Simulation summary

When In (phase not stated) is measured, the mean surface energy is 0.674 J/m² (high temperature, printed temperature unit doubtful). We ran DFT (PBEsol) on the (0001) surface of In (indium) [#166] (5.7-Å-thick slab) (remark: doubtful: it includes the strain energy of another functional's geometry) and found that its surface energy is 0.44 J/m².
When the (001) surface of rock-salt InN [Fm-3m] (20.9 Å film) is calculated with DFT-LDA (remark: doubtful: it includes the strain energy of another functional's geometry), the surface energy is 1.09 J/m².
When rock salt lead selenide(001) surface [#225] (9.2-Å-thick slab) is calculated with PW91, the surface energy is 0.23 J/m².
We ran SevenNet-l3i5 (machine-learned potential) on CaCo₂As₂(101) surface [#139] (3.7-Å-thick slab) and found that its surface energy is 0.93 J/m².